DFT results

According to PBEsol+DMFT, BaSrMnTeO6 [F-43m] (remark: not the ground state) has a largest local d moment surviving at long times in the paramagnet of 4.787 μ_B and a largest equal-time local magnetic moment of any d shell of 4.810 μ_B.
At the PBEsol+DMFT level, NiTiSb [P4/nmm, no. 129] shows a largest local d moment surviving at long times in the paramagnet of 0.220 μ_B, a largest equal-time local magnetic moment of any d shell of 1.682 μ_B and a QP mass enhancement of 1.281.
At the PBEsol+DMFT level, Zn<sub>6</sub>NbZrY<sub>4</sub> [C2/m, no. 12] shows a largest local d moment surviving at long times in the paramagnet of 0.409 μ_B, a largest equal-time local magnetic moment of any d shell of 1.905 μ_B and a QP mass enhancement of 1.054.
At the PBEsol+DMFT level, Zn<sub>3</sub>NbTi<sub>2</sub> [P4/mmm, no. 123] shows a largest local d moment surviving at long times in the paramagnet of 0.480 μ_B, a largest equal-time local magnetic moment of any d shell of 1.766 μ_B and a QP mass enhancement of 1.431.
At the PBEsol+DMFT level, TiSi<sub>3</sub>O<sub>8</sub> [P-4, no. 81] (with the lattice vectors of GeSi<sub>3</sub>O<sub>8</sub>) shows a largest local d moment surviving at long times in the paramagnet of 0.000 μ_B and a largest equal-time local magnetic moment of any d shell of 1.203 μ_B.
According to PBEsol+DMFT, VZr<sub>2</sub>C [P-6m2, no. 187] has a largest local d moment surviving at long times in the paramagnet of 0.294 μ_B, a largest equal-time local magnetic moment of any d shell of 1.813 μ_B and a QP mass enhancement of 1.141.
At the PBEsol+DMFT level, Mn<sub>3</sub>Cd<sub>2</sub>SSe<sub>4</sub> [R3m, no. 160] (with the lattice vectors of Cd<sub>2</sub>Zn<sub>3</sub>SSe<sub>4</sub>) shows a largest local d moment surviving at long times in the paramagnet of 4.781 μ_B and a largest equal-time local magnetic moment of any d shell of 4.804 μ_B.
At the PBEsol+DMFT level, CsCl-type ZnMn shows a largest local d moment surviving at long times in the paramagnet of 3.295 μ_B and a largest equal-time local magnetic moment of any d shell of 3.463 μ_B.
According to PBEsol+DMFT, TiS<sub>3</sub> [P2<sub>1</sub>/m, no. 11] has a largest local d moment surviving at long times in the paramagnet of 0.000 μ_B and a largest equal-time local magnetic moment of any d shell of 1.487 μ_B.
At the PBEsol+DMFT level, MnAgF₆ [R3̄] (same cell size and shape as ReAgF₆) shows a largest local d moment surviving at long times in the paramagnet of 3.003 μ_B and a largest equal-time local magnetic moment of any d shell of 3.174 μ_B.
At the PBEsol+DMFT level, MnSiO<sub>3</sub> [R-3, no. 148] (with the lattice vectors of MnGeO<sub>3</sub>) shows a largest local d moment surviving at long times in the paramagnet of 4.872 μ_B and a largest equal-time local magnetic moment of any d shell of 4.884 μ_B.
According to PBEsol+DMFT, Pt<sub>2</sub>FeSc [C2/m, no. 12] has a largest local d moment surviving at long times in the paramagnet of 2.585 μ_B and a largest equal-time local magnetic moment of any d shell of 2.751 μ_B.
At the PBEsol+DMFT level, Ga<sub>2</sub>Ag<sub>2</sub>Ir<sub>2</sub>TiHf [P-4m2, no. 115] (with the lattice vectors of HfTiIr<sub>2</sub>Cu<sub>2</sub>Ga<sub>2</sub>) shows a largest local d moment surviving at long times in the paramagnet of 0.148 μ_B, a largest equal-time local magnetic moment of any d shell of 1.559 μ_B and a QP mass enhancement of 1.052.
According to PBEsol+DMFT, LiBa4CuC2O10 [I-42m] has a largest local d moment surviving at long times in the paramagnet of 0.013 μ_B and a largest equal-time local magnetic moment of any d shell of 0.808 μ_B.
At the PBEsol+DMFT level, TaVCSe<sub>2</sub> [P3m1, no. 156] (biaxially strained by +1.5% in the (11-20) plane, cell otherwise fixed) shows a largest local d moment surviving at long times in the paramagnet of 0.082 μ_B, a largest equal-time local magnetic moment of any d shell of 1.789 μ_B and a QP mass enhancement of 1.131.
At the PBEsol+DMFT level, MoW<sub>2</sub> [Cmmm, no. 65] shows a largest local d moment surviving at long times in the paramagnet of 0.079 μ_B, a largest equal-time local magnetic moment of any d shell of 1.713 μ_B and a QP mass enhancement of 1.035.
At the PBEsol+DMFT level, ZnRh<sub>2</sub>Hf [Fm-3m, no. 225] shows a largest local d moment surviving at long times in the paramagnet of 0.020 μ_B, a largest equal-time local magnetic moment of any d shell of 1.157 μ_B and a QP mass enhancement of 1.041.
According to PBEsol+DMFT, Ti<sub>4</sub>Zr<sub>4</sub>SiGe<sub>3</sub> [I4mm, no. 107] has a largest local d moment surviving at long times in the paramagnet of 0.322 μ_B, a largest equal-time local magnetic moment of any d shell of 1.660 μ_B and a QP mass enhancement of 1.265.
According to PBEsol+DMFT, Co<sub>3</sub>RuY<sub>2</sub> [R-3m, no. 166] has a largest local d moment surviving at long times in the paramagnet of 0.485 μ_B, a largest equal-time local magnetic moment of any d shell of 1.551 μ_B and a QP mass enhancement of 1.685.
At the PBEsol+DMFT level, Mg2NiAg [Fm-3m] (on the lattice of Mg2PtAg) shows a largest local d moment surviving at long times in the paramagnet of 0.079 μ_B, a largest equal-time local magnetic moment of any d shell of 0.870 μ_B and a QP mass enhancement of 1.210.
According to PBEsol+DMFT, CdI2-type TiTe<sub>2</sub> (+4.5% shear deformation between [1-100] and [11-20]) has a largest local d moment surviving at long times in the paramagnet of 0.121 μ_B, a largest equal-time local magnetic moment of any d shell of 1.545 μ_B and a QP mass enhancement of 1.153.
At the PBEsol+DMFT level, CoCsS<sub>2</sub> [Immm, no. 71] (-3.6% strain along the [001] axis, no transverse cell relaxation) shows a largest local d moment surviving at long times in the paramagnet of 0.665 μ_B, a largest equal-time local magnetic moment of any d shell of 1.661 μ_B and a QP mass enhancement of 1.644.
According to PBEsol+DMFT, Ni2As [P4/nmm] has a largest local d moment surviving at long times in the paramagnet of 0.088 μ_B, a largest equal-time local magnetic moment of any d shell of 1.005 μ_B and a QP mass enhancement of 1.378.
According to PBEsol+DMFT, VInO<sub>4</sub> [Cmcm, no. 63] (under biaxial strain of -1.5% in the (100) plane) has a largest local d moment surviving at long times in the paramagnet of 0.000 μ_B and a largest equal-time local magnetic moment of any d shell of 1.478 μ_B.